Computed values

WC gives PdNiSn2(11-20) (#164) (8.0-Å-thick slab) a computed band gap of 0.00 eV. WC predicts that InGa3As3Bi (#8) has a computed band gap of 0.00 eV. HSE06 gives CuHgSI(100) (#33) (10.6-Å-thick slab) a computed band gap of 2.21 eV. HSE06 predicts that Y2PtAl (#123) has a computed band gap of 0.00 eV.